DFT results

Compound; Space group; System; Functional; Result
rhombohedral V2MoN3; R32; -; r2SCAN-L; N(E) within ~0.2 eV of EF 0.433 states/eV per atom
TiGe; P213; -; r2SCAN-L; N(E) within ~0.2 eV of EF 0.961 states/eV per atom
tetragonal Mn3Co4Si; I4/mmm; -; r²SCAN; "N(E) within ~0.2 eV of EF 0.515 states/eV per atom; spin polarisation of the electronic states near the Fermi level 94.01 %; largest atomic spin magnetic moment 3.185 Bohr magnetons"
tetragonal CaMg2Al2; I4/mmm; -; TM; N(E) within ~0.2 eV of EF 0.450 states/eV per atom
hexagonal ZrNbRuC; P-6m2; -; PBEsol; "N(E) within ~0.2 eV of EF 0.607 states/eV per atom; Voigt–Reuss–Hill shear modulus 84.77 GPa; Hill-averaged Young's modulus 225.6 GPa; elastic constant C11 360.5 GPa; elastic constant C12 137.5 GPa; elastic constant C13 150.4 GPa"
cubic Hf3SnC; Pm-3m; -; MS0; N(E) within ~0.2 eV of EF 0.695 states/eV per atom
δ′-Ti2N; -; -; HSE12s; N(E) within ~0.2 eV of EF 0.287 states/eV per atom
AgRh2Si; P4/mmm; -; optPBE-vdW; "N(E) within ~0.2 eV of EF 0.494 states/eV per atom; mean Fermi speed 4.963 10⁵ m/s"
tetragonal VRuPt2; P4/mmm; using the VFePt2 cell parameters; r2SCAN+rVV10; "N(E) within ~0.2 eV of EF 0.974 states/eV per atom; mean Fermi speed 3.122 10⁵ m/s"
MgCdInBi; Pmmm; -; mBEEF; "N(E) within ~0.2 eV of EF 0.391 states/eV per atom; mean Fermi speed 9.879 10⁵ m/s"
tetragonal GePb3; I-42d; -; LDA; "N(E) within ~0.2 eV of EF 0.160 states/eV per atom; Voigt–Reuss–Hill shear modulus 18.64 GPa; Hill-averaged Young's modulus 48.47 GPa; elastic constant C11 57.26 GPa; elastic constant C12 32.15 GPa; elastic constant C13 31.99 GPa"
hcp Ag; P63/mmc; +6.75% shear strain between [0001] and [11-20]; r²SCAN; "N(E) within ~0.2 eV of EF 0.267 states/eV per atom; mean Fermi speed 14.02 10⁵ m/s; strain-induced change in total energy 5.723 meV/atom; τ 1.564 GPa"
tetragonal RhPdZnAl; P4mm; ε_[110] = +3%, uniaxial; r²SCAN; "N(E) within ~0.2 eV of EF 0.273 states/eV per atom; mean Fermi speed 6.570 10⁵ m/s; strain-induced change in total energy 8.670 meV/atom; applied uniaxial stress (σ > 0 for tension) 6.705 GPa"
tetragonal MgAuPd2; P4/mmm; -; MS1; "N(E) within ~0.2 eV of EF 0.654 states/eV per atom; mean Fermi speed 4.393 10⁵ m/s"
trigonal Si2CGe; P3m1; +2.4% biaxial strain in (0001), no Poisson relaxation; LDA; "N(E) within ~0.2 eV of EF 0.198 states/eV per atom; mean Fermi speed 4.713 10⁵ m/s; strain-induced change in total energy 12.49 meV/atom; avg. in-plane stress (+ = tension) 5.703 GPa"
Mo3C2; R-3c; -; HSE06; N(E) within ~0.2 eV of EF 0.579 states/eV per atom